First-principles data

CrVMoO7 [P-1] | PBE | largest atomic moment: 2.16 μB | magnetisation: 0.00 T | lead of parallel spins over the best other order: -24 meV per magnetic atom
NpNi2Si2 [I4/mmm] | r2SCAN | largest atomic moment: 3.53 μB | magnetisation: 0.00 T | size of the spin polarisation at Fermi level: 0.0 % | lead of parallel spins over the best other order: -24 meV per magnetic atom
La2GaGe2 [Cmcm] | r2SCAN | largest atomic moment: 0.18 μB | magnetisation: 0.05 T | size of the spin polarisation at Fermi level: 10 % | lead of parallel spins over the best other order: 5 meV per magnetic atom
CsOsTeO$_{6}$ [Imma] | r2SCAN+rVV10 | largest atomic moment: 1.12 μB | magnetisation: 0.00 T | lead of parallel spins over the best other order: -157.1 meV per magnetic atom